DFT results

| Compound | Case | Functional | Remark | Result |
|---|---|---|---|---|
| α-cristobalite SiO2 cut along the (101) plane and hydroxylated to 4.9 Q³ Si–OH groups per nm² | etch step (*O)3Si(CH3) + OH(g) → (*O)3Si(CH2•) + H2O(g) (OH• taking H), cell area 1.63 nm² | transition-state theory on HSE06-D3(BJ)//r2SCAN+rVV10 with a ωB97M-V cluster correction | r2SCAN+rVV10 missed its lab check on barriers; a barrierless path may exist; semilocal DFT tends to lower or remove radicals' barriers | log₁₀[r(1 Torr, 600 °C)/s⁻¹] for reaction from the gas phase (r per free site) 4.3; log10 of the rate constant in s⁻¹ for reaction from the adsorbed state at 25 °C 10.7; log10 of the rate constant in s⁻¹ for reaction from the adsorbed state at 250 °C 11.3; log10 of the rate constant in s⁻¹ for reaction from the adsorbed state at 600 °C 11.6 |
| Ge(100)(2×1) with two Br atoms per dimer (one on each Ge) | etch step (*Ge)2GeBr2 + HBr(g) → (*Ge)GeBr3 + *GeH (HBr breaking the Ge-Ge back bond; once the site has reacted with 1 HBr), cell area 1.28 nm² | transition-state theory on HSE06-D3(BJ)//r2SCAN+rVV10 | r2SCAN+rVV10 missed its lab check on barriers; a higher saddle may lie on the way; includes the strain of a crowded layer | log₁₀[r(1 Torr, 25 °C)/s⁻¹] for reaction from the gas phase (r per free site) -21.1; log₁₀[r(1 Torr, 250 °C)/s⁻¹] for reaction from the gas phase (r per free site) -10.9; log₁₀[r(1 Torr, 600 °C)/s⁻¹] for reaction from the gas phase (r per free site) -5.4; log10 of the rate constant in s⁻¹ for reaction from the adsorbed state at 25 °C -16.2; log10 of the rate constant in s⁻¹ for reaction from the adsorbed state at 250 °C -4.3; log10 of the rate constant in s⁻¹ for reaction from the adsorbed state at 600 °C 2.0 |